{"formula": "orthorhombic CrAsTe(100)", "sg": "Pca2₁, no. 29", "case": "slab thickness = 12.6 Å", "xc": "PBEsol+DMFT", "maximum dynamically screened moment of a d shell in the paramagnetic state [μ_B]": 3.564, "instantaneous d-shell moment (maximum over sites) [μ_B]": 3.752}
{"formula": "tetragonal TiNb₂Ga₄", "sg": "I4/mmm, no. 139", "case": "neutral vacant titanium site, 28-site supercell", "xc": "PBEsol+DMFT", "maximum dynamically screened moment of a d shell in the paramagnetic state [μ_B]": 0.255, "instantaneous d-shell moment (maximum over sites) [μ_B]": 1.739}
{"formula": "monoclinic In₃TiGa₅Sb₉", "sg": "Cc, no. 9", "case": "distant dopant pair", "xc": "PBEsol+DMFT", "maximum dynamically screened moment of a d shell in the paramagnetic state [μ_B]": 1.120, "instantaneous d-shell moment (maximum over sites) [μ_B]": 1.772}
{"formula": "monoclinic Ru₂AgCuNi₂", "sg": "Pm, no. 6", "xc": "PBEsol+DMFT", "maximum dynamically screened moment of a d shell in the paramagnetic state [μ_B]": 0.449, "instantaneous d-shell moment (maximum over sites) [μ_B]": 1.604, "quasiparticle mass enhancement": 1.577}
{"formula": "tetragonal Hf₂Si", "sg": "I4/mcm, no. 140", "case": "nickel-for-hafnium substitution, 25% Ni doping", "xc": "PBEsol+DMFT", "maximum dynamically screened moment of a d shell in the paramagnetic state [μ_B]": 0.061, "instantaneous d-shell moment (maximum over sites) [μ_B]": 1.049}
{"formula": "cubic perovskite BaMoO3", "sg": "Pm-3m", "xc": "PBEsol+DMFT", "maximum dynamically screened moment of a d shell in the paramagnetic state [μ_B]": 0.501, "instantaneous d-shell moment (maximum over sites) [μ_B]": 1.792}
{"formula": "triclinic Hf₂VS₃Se₃", "sg": "P1, no. 1", "case": "neutral vacant hafnium site (next to 3 S and 3 Se), 36-site supercell", "xc": "PBEsol+DMFT", "maximum dynamically screened moment of a d shell in the paramagnetic state [μ_B]": 0.273, "instantaneous d-shell moment (maximum over sites) [μ_B]": 1.819}
{"formula": "CrRh5", "sg": "Cmmm", "case": "(010) surface, 11.2 Å film", "xc": "PBEsol+DMFT", "maximum dynamically screened moment of a d shell in the paramagnetic state [μ_B]": 1.459, "instantaneous d-shell moment (maximum over sites) [μ_B]": 2.534, "quasiparticle mass enhancement": 1.746}
{"formula": "LN-type ZnSnO₃", "case": "nickel-for-tin substitution, 1 out of 8", "xc": "PBEsol+DMFT", "maximum dynamically screened moment of a d shell in the paramagnetic state [μ_B]": 0.031, "instantaneous d-shell moment (maximum over sites) [μ_B]": 1.203}
{"formula": "Tb2CoGa8", "sg": "P4/mmm", "case": "Ge substituting for Ga (site 2 of 3), 12.5% Ge", "xc": "PBEsol+DMFT", "remark": "not the ground state", "maximum dynamically screened moment of a d shell in the paramagnetic state [μ_B]": 0.087, "instantaneous d-shell moment (maximum over sites) [μ_B]": 1.360}
{"formula": "WRhPt", "sg": "I4mm", "xc": "PBEsol+DMFT", "maximum dynamically screened moment of a d shell in the paramagnetic state [μ_B]": 0.105, "instantaneous d-shell moment (maximum over sites) [μ_B]": 1.264, "quasiparticle mass enhancement": 1.063}
{"formula": "monoclinic LaRuRhSiP", "sg": "C2, no. 5", "xc": "PBEsol+DMFT", "maximum dynamically screened moment of a d shell in the paramagnetic state [μ_B]": 0.055, "instantaneous d-shell moment (maximum over sites) [μ_B]": 1.449, "quasiparticle mass enhancement": 1.060}
{"formula": "Ni8N", "sg": "Fm-3m", "xc": "PBEsol+DMFT", "maximum dynamically screened moment of a d shell in the paramagnetic state [μ_B]": 0.575, "instantaneous d-shell moment (maximum over sites) [μ_B]": 1.061}
{"formula": "tetragonal Ta₃TiC₄(100)", "sg": "I4/mmm, no. 139", "case": "slab thickness = 4.4 Å", "xc": "PBEsol+DMFT", "maximum dynamically screened moment of a d shell in the paramagnetic state [μ_B]": 0.139, "instantaneous d-shell moment (maximum over sites) [μ_B]": 1.520, "quasiparticle mass enhancement": 1.044}
{"formula": "MnPt3", "sg": "P63/mmc", "xc": "PBEsol+DMFT", "maximum dynamically screened moment of a d shell in the paramagnetic state [μ_B]": 3.881, "instantaneous d-shell moment (maximum over sites) [μ_B]": 4.000}
{"formula": "trigonal BaCuO₂", "sg": "P3₁21, no. 152", "xc": "PBEsol+DMFT", "maximum dynamically screened moment of a d shell in the paramagnetic state [μ_B]": 0.849, "instantaneous d-shell moment (maximum over sites) [μ_B]": 0.940}
{"formula": "orthorhombic AuAl", "sg": "Pnma, no. 62", "case": "iron-for-gold substitution, 6.25% Fe doping", "xc": "PBEsol+DMFT", "maximum dynamically screened moment of a d shell in the paramagnetic state [μ_B]": 1.391, "instantaneous d-shell moment (maximum over sites) [μ_B]": 2.006}
{"formula": "tetragonal RhAl₅", "sg": "I4/mcm, no. 140", "case": "silver-for-rhodium substitution, 12.5% Ag doping", "xc": "PBEsol+DMFT", "maximum dynamically screened moment of a d shell in the paramagnetic state [μ_B]": 0.014, "instantaneous d-shell moment (maximum over sites) [μ_B]": 1.112}
{"formula": "wolframite-type InVO4", "sg": "P2/c", "case": "Ti substituting for In, 1 in 4", "xc": "PBEsol+DMFT", "maximum dynamically screened moment of a d shell in the paramagnetic state [μ_B]": 0.943, "instantaneous d-shell moment (maximum over sites) [μ_B]": 1.582}
{"formula": "monoclinic ZrTa₂MoSiGe", "sg": "C2, no. 5", "xc": "PBEsol+DMFT", "maximum dynamically screened moment of a d shell in the paramagnetic state [μ_B]": 0.146, "instantaneous d-shell moment (maximum over sites) [μ_B]": 1.780, "quasiparticle mass enhancement": 1.052}
{"formula": "monoclinic Ti₅CrN₆(010)", "sg": "C2/m, no. 12", "case": "slab thickness = 4.4 Å", "xc": "PBEsol+DMFT", "remark": "not the ground state", "maximum dynamically screened moment of a d shell in the paramagnetic state [μ_B]": 1.451, "instantaneous d-shell moment (maximum over sites) [μ_B]": 2.153}
{"formula": "tetragonal CaFeIrP₂", "sg": "I4̄m2, no. 119", "case": "neutral phosphorus-on-iron antisite, 25-site supercell", "xc": "PBEsol+DMFT", "maximum dynamically screened moment of a d shell in the paramagnetic state [μ_B]": 0.338, "instantaneous d-shell moment (maximum over sites) [μ_B]": 1.685}
{"formula": "MAX-phase Ti₂GaN", "case": "tungsten-for-titanium substitution, 1 out of 16", "xc": "PBEsol+DMFT", "maximum dynamically screened moment of a d shell in the paramagnetic state [μ_B]": 0.092, "instantaneous d-shell moment (maximum over sites) [μ_B]": 1.554}
{"formula": "Pd5BiSe2", "sg": "I4/mmm", "xc": "PBEsol+DMFT", "maximum dynamically screened moment of a d shell in the paramagnetic state [μ_B]": 0.029, "instantaneous d-shell moment (maximum over sites) [μ_B]": 0.772, "quasiparticle mass enhancement": 1.051}
{"formula": "tetragonal Sc₂Pt₉Ni", "sg": "P4/mmm, no. 123", "case": "gold-for-platinum substitution (site 1 of 4), 1 out of 18", "xc": "PBEsol+DMFT", "maximum dynamically screened moment of a d shell in the paramagnetic state [μ_B]": 0.497, "instantaneous d-shell moment (maximum over sites) [μ_B]": 1.068}
{"formula": "monoclinic MnFe₂Ni₃(100)", "sg": "C2/m, no. 12", "case": "slab thickness = 3.7 Å", "xc": "PBEsol+DMFT", "maximum dynamically screened moment of a d shell in the paramagnetic state [μ_B]": 3.601, "instantaneous d-shell moment (maximum over sites) [μ_B]": 3.741}
{"formula": "Heusler NbCo₂Al", "sg": "Fm3̄m, no. 225", "case": "copper-for-cobalt substitution, 25% Cu doping", "xc": "PBEsol+DMFT", "maximum dynamically screened moment of a d shell in the paramagnetic state [μ_B]": 0.853, "instantaneous d-shell moment (maximum over sites) [μ_B]": 1.722}
{"formula": "monoclinic CaMnF₅", "sg": "C2/c, no. 15", "xc": "PBEsol+DMFT", "remark": "not the ground state", "maximum dynamically screened moment of a d shell in the paramagnetic state [μ_B]": 3.917, "instantaneous d-shell moment (maximum over sites) [μ_B]": 3.965}
{"formula": "Co2Pt3Ni", "sg": "P-3m1", "case": "(0001) surface, 6.4 Å film", "xc": "PBEsol+DMFT", "maximum dynamically screened moment of a d shell in the paramagnetic state [μ_B]": 1.759, "instantaneous d-shell moment (maximum over sites) [μ_B]": 1.973}
{"formula": "Pt2CoNi4Al7", "sg": "Pm", "xc": "PBEsol+DMFT", "maximum dynamically screened moment of a d shell in the paramagnetic state [μ_B]": 0.337, "instantaneous d-shell moment (maximum over sites) [μ_B]": 1.344, "quasiparticle mass enhancement": 1.285}
{"formula": "fergusonite LuTaO₄", "sg": "C2/c, no. 15", "case": "nickel-for-tantalum substitution, 1 out of 4", "xc": "PBEsol+DMFT", "maximum dynamically screened moment of a d shell in the paramagnetic state [μ_B]": 0.359, "instantaneous d-shell moment (maximum over sites) [μ_B]": 1.289}
{"formula": "BaLaNiBiO6", "sg": "Cm", "case": "P substituting for Bi, 1 in 4", "xc": "PBEsol+DMFT", "maximum dynamically screened moment of a d shell in the paramagnetic state [μ_B]": 1.826, "instantaneous d-shell moment (maximum over sites) [μ_B]": 1.880}